formula & case & theory & remark & result \\
\hline
F⁻ attack with NH4⁺ on the Ge-Ge bond of Ge(OH)3-GeH3 in aqueous solution (germanium cluster model) & 1 M pre-complexed etchant, +3 explicit H2O, associative route & LC-ωPBE-D3(BJ)/SMD//B3LYP-D4 & this method missed its lab check; the change with temperature is unreliable; ωB97M-V's barriers for Ge and SiGe are far above those from measured etch rates & log10 of the Eyring rate per bond in s⁻¹ (80 °C, 1 mol/L of preassociated etchant) -10.5 \\
the aqueous cleavage of the Mo-O bond of MoO2(OH)-OMoO2OH (a cluster model of MoO3) by H2PO4⁻ & 3 further explicit waters, etchant at 1 mol/L, a path on which the metal first binds the new group & r2SCAN-D4/SMD//B3LYP-D4 & this method missed its lab check; the change with temperature is unreliable; the metal has fewer neighbors than in many solids, so may react far more easily than its film; the metal may hold too few waters; ωB97M-V's barriers on metals are below measured ones; forms with a further bridge, which can be much lower, were left out & log10 of the Eyring rate per bond in s⁻¹ (80 °C, 1 mol/L of etchant) 7.3; log10 of the Eyring rate per bond in s⁻¹ (160 °C, 1 mol/L of etchant) 8.3 \\
breaking of the Ge-O bond of Ge(OH)3-OH by the OH⁻ anion in aqueous medium & 1 M etchant, 3 more waters treated explicitly, associative channel & ωB97M-V/C-PCM//B3LYP-D4 & this method missed its lab check; the change with temperature is unreliable & log10 of the Eyring rate per bond in s⁻¹ (80 °C, 1 mol/L of etchant) 7.3 \\
the aqueous cleavage of the Si-O bond of Si(CH2CH2CF3)(OH)2-OSiH3 (a cluster model of a low-k film or a silane's monolayer) by water & 3 further explicit waters, in pure water, associative path & ωB97M-V/C-PCM//B3LYP-D4 & this method missed its lab check; the change with temperature is unreliable & log10 of the Eyring rate per bond in s⁻¹ (80 °C, in pure water) -5.0; log10 of the Eyring rate per bond in s⁻¹ (160 °C, in pure water) -3.6 \\
cleavage of the Ge-H bond of GeH(SiH3)2-H (a cluster model of SiGe) by F⁻ with NH4⁺ in aqueous solution & direct reaction with 1 M pre-associated etchant without forming an adduct, 3 extra explicit solvent waters & r2SCAN-D4/SMD//B3LYP-D4 & this method missed its lab check; the change with temperature is unreliable; ωB97M-V's barriers for Ge and SiGe are far above those from measured etch rates & log10 of the Eyring rate per bond in s⁻¹ (80 °C, 1 mol/L of preassociated etchant) -8.0 \\
aqueous cleavage of the Si-O bond of SiF-O at a corner of the cube Si8O12, whose other corners bear H (a cluster model of SiO2) by H3PO4 & 1 M etchant, 3 more waters treated explicitly, associative channel & LC-ωPBE-D3(BJ)/SMD//B3LYP-D4 & this method missed its lab check; the change with temperature is unreliable & log10 of the Eyring rate per bond in s⁻¹ (80 °C, 1 mol/L of etchant) 0.9 \\
neutral-water cleavage of the Si-Si bond in Si(OH)3-Si(OH)3, a cluster model for silicon, in the aqueous phase & extra explicit H2O: 3, medium: pure water, mechanism: associative & r2SCAN-D4/SMD//B3LYP-D4 & this method missed its lab check; the change with temperature is unreliable & log10 of the Eyring rate per bond in s⁻¹ (80 °C, in pure water) -4.3; log10 of the Eyring rate per bond in s⁻¹ (160 °C, in pure water) -3.0 \\
Si-C hydrolysis step in acidic wet etching of low-k OSG (modeled by the Si(OH)3-CH3 cluster) with aqueous H3O⁺ & 6 additional explicit water molecules, 1 M etchant, dissociative pathway & LC-ωPBE-D3(BJ)/SMD//B3LYP-D4 & this method missed its lab check; the change with temperature is unreliable; probably too high, as the hydronium must stay beside the bond & log10 of the Eyring rate per bond in s⁻¹ (80 °C, 1 mol/L of etchant) -14.7; log10 of the Eyring rate per bond in s⁻¹ (160 °C, 1 mol/L of etchant) -11.4 \\
cleavage of the Si-N bond in Si(OH)2F-NHSiH3 (Si3N4 cluster model) by aqueous HF in the presence of H3PO4 & 1 M pre-complexed etchant, +3 explicit H2O, associative route & LC-ωPBE-D3(BJ)/SMD//B3LYP-D4 & this method missed its lab check; the change with temperature is unreliable; ωB97M-V's Si-N barriers are far below those from measured etch rates & log10 of the Eyring rate per bond in s⁻¹ (80 °C, 1 mol/L of preassociated etchant) 4.0; log10 of the Eyring rate per bond in s⁻¹ (160 °C, 1 mol/L of preassociated etchant) 3.5 \\
aqueous H2O2/HCl oxidation of the Si-H bond, with Si(SiH3)2F-H as a cluster model of silicon & 3 additional explicit water molecules, 1 M preassociated etchant, stepwise oxidation & PBE0-D3(BJ)/SMD//B3LYP-D4 & this method missed its lab check; the change with temperature is unreliable & log10 of the Eyring rate per bond in s⁻¹ (80 °C, 1 mol/L of preassociated etchant) -4.0 \\
water-only wet etch step on an oxidized Hf nitride surface (cluster HfF3-NHHf(OH)3, Hf-N bond hydrolyzed) & 3 extra explicit H2O, pure water, hydrolysis reaction & ωB97M-V/C-PCM//B3LYP-D4 & this method missed its lab check; the change with temperature is unreliable; the metal has fewer neighbors than in many solids, so may react far more easily than its film; the metal may hold too few waters; ωB97M-V's barriers on metals are below measured ones; forms with a further bridge, which can be much lower, were left out & log10 of the Eyring rate per bond in s⁻¹ (80 °C, in pure water) 2.3; log10 of the Eyring rate per bond in s⁻¹ (160 °C, in pure water) 4.5 \\
OH⁻-mediated Ti–O bond scission in the TiO2 model cluster TiF3-OTi(OH)3 in water & with 3 extra water molecules treated explicitly, 1 mol L⁻¹ etchant, via hydrolysis & PBE0-D3(BJ)/SMD//B3LYP-D4 & this method missed its lab check; the change with temperature is unreliable; rough, as its top isn't a saddle; the metal has fewer neighbors than in many solids, so may react far more easily than its film; the metal may hold too few waters; ωB97M-V's barriers on metals are below measured ones; forms with a further bridge, which can be much lower, were left out & log10 of the Eyring rate per bond in s⁻¹ (80 °C, 1 mol/L of etchant) 8.0 \\
the aqueous cleavage of the Si-N bond of Si(NH2)3-N(SiH3)2 (a cluster model of silicon nitride) by NH2O⁻ & 3 further explicit waters, etchant at 1 mol/L, associative path & PBE0-D3(BJ)/SMD//B3LYP-D4 & this method missed its lab check; the change with temperature is unreliable; ωB97M-V's Si-N barriers are far below those from measured etch rates & log10 of the Eyring rate per bond in s⁻¹ (80 °C, 1 mol/L of etchant) 2.2 \\
aqueous cleavage of the Ge-O bond of Ge(GeH3)2(OH)-OGeH3 (a cluster model of germanium's native oxide) by acid hydrolysis with H3O⁺ & 1 M etchant, 3 more waters treated explicitly, associative channel & PBE0-D3(BJ)/SMD//B3LYP-D4 & this method missed its lab check; the change with temperature is unreliable & log10 of the Eyring rate per bond in s⁻¹ (80 °C, 1 mol/L of etchant) 6.2; log10 of the Eyring rate per bond in s⁻¹ (160 °C, 1 mol/L of etchant) 5.6 \\
aqueous Si–Ge hydrolysis (cluster: SiH(GeH3)(OH)-GeH3, model for: SiGe, reagent: H2O, assisting species: NH3) & 1 M etchant, 3 more waters treated explicitly, associative channel & ωB97M-V/C-PCM//B3LYP-D4 & this method missed its lab check; the change with temperature is unreliable; ωB97M-V's barriers for Ge and SiGe are far above those from measured etch rates & log10 of the Eyring rate per bond in s⁻¹ (80 °C, 1 mol/L of etchant) 4.2 \\
aqueous Sc(OH)2(H2O)-NHSc(OH)2(H2O) + HCl reaction (Sc–N cleavage, ScN cluster model) & 3 extra explicit H2O, [preassociated etchant] = 1 M, via initial coordination of the entering group to the metal & LC-ωPBE-D3(BJ)/SMD//B3LYP-D4 & this method missed its lab check; the metal has fewer neighbors than in many solids, so may react far more easily than its film; the metal may hold too few waters; ωB97M-V's barriers on metals are below measured ones; forms with a further bridge, which can be much lower, were left out & log10 of the Eyring rate per bond in s⁻¹ (25 °C, 1 mol/L of preassociated etchant) 1.5 \\
NH2O⁻-mediated Si–Ge bond scission in the SiGe model cluster SiH2(OH)-GeH3 in water & 1 M etchant, 3 more waters treated explicitly, associative channel & ωB97M-V/C-PCM//B3LYP-D4 & this method missed its lab check; the change with temperature is unreliable; ωB97M-V's barriers for Ge and SiGe are far above those from measured etch rates & log10 of the Eyring rate per bond in s⁻¹ (80 °C, 1 mol/L of etchant) 7.1 \\
aqueous cleavage of the Ti-N bond of Ti(OOH)(OH)2-NHTi(OH)3 (a cluster model of titanium nitride in peroxide) by acid hydrolysis with H3O⁺ & with 3 extra water molecules treated explicitly, 1 mol L⁻¹ etchant, via hydrolysis & ωB97M-V/C-PCM//B3LYP-D4 & this method missed its lab check; the change with temperature is unreliable; the metal has fewer neighbors than in many solids, so may react far more easily than its film; the metal may hold too few waters; ωB97M-V's barriers on metals are below measured ones; forms with a further bridge, which can be much lower, were left out & log10 of the Eyring rate per bond in s⁻¹ (80 °C, 1 mol/L of etchant) 10.5; log10 of the Eyring rate per bond in s⁻¹ (160 °C, 1 mol/L of etchant) 11.0 \\
the aqueous cleavage of the Si-N bond of Si(CH3)(NH2)2-NHSiH3 (a cluster model of SiCN) by HF with HCl & 3 further explicit waters, etchant at 1 mol/L, its parts already together, associative path & ωB97M-V/C-PCM//B3LYP-D4 & this method missed its lab check; the change with temperature is unreliable; probably overstates the barrier, as another protonated group would leave first; ωB97M-V's Si-N barriers are far below those from measured etch rates & log10 of the Eyring rate per bond in s⁻¹ (80 °C, 1 mol/L of preassociated etchant) 3.5 \\
SiH3-OH(aq) hydrolysis via Si–O scission & extra explicit H2O: 3, medium: pure water, mechanism: associative & r2SCAN-D4/SMD//B3LYP-D4 & this method missed its lab check; the change with temperature is unreliable & log10 of the Eyring rate per bond in s⁻¹ (80 °C, in pure water) -0.1; log10 of the Eyring rate per bond in s⁻¹ (160 °C, in pure water) 0.9 \\
aqueous Cd(OH)(H2O)2-SeH + HBr reaction (Cd–Se cleavage, CdSe cluster model) & 3 extra explicit H2O, [preassociated etchant] = 1 M, via initial coordination of the entering group to the metal & r2SCAN-D4/SMD//B3LYP-D4 & this method missed its lab check; the change with temperature is unreliable; the metal has fewer neighbors than in many solids, so may react far more easily than its film; the metal may hold too few waters; ωB97M-V's barriers on metals are below measured ones & log10 of the Eyring rate per bond in s⁻¹ (80 °C, 1 mol/L of preassociated etchant) 5.4 \\
the aqueous oxidation of the Si-Si bond of SiH2(SiH3)-SiH3 (a cluster model of silicon) by H2O2 & 1 further explicit water, etchant at 1 mol/L, multistep oxidation & LC-ωPBE-D3(BJ)/SMD//B3LYP-D4 & this method missed its lab check; the change with temperature is unreliable & log10 of the Eyring rate per bond in s⁻¹ (80 °C, 1 mol/L of etchant) -10.9 \\
aqueous-phase reaction of HF with Si(SiH3)(OH)2-SiH3 (Si cluster model) that breaks the Si-Si bond & 1 extra explicit H2O, 1 M etchant, associative mechanism & LC-ωPBE-D3(BJ)/SMD//B3LYP-D4 & this method missed its lab check; the change with temperature is unreliable & log10 of the Eyring rate per bond in s⁻¹ (80 °C, 1 mol/L of etchant) -4.3 \\
rupture of the silicon–oxygen bond of the low-k organosilicate model compound Si(CH3)2(OH)-OSiH3 by the combined action of HF and H3O⁺ in an aqueous medium & direct reaction with 1 M pre-associated etchant without forming an adduct, 3 extra explicit solvent waters & PBE0-D3(BJ)/SMD//B3LYP-D4 & this method missed its lab check & log10 of the Eyring rate per bond in s⁻¹ (25 °C, 1 mol/L of preassociated etchant) -2.6 \\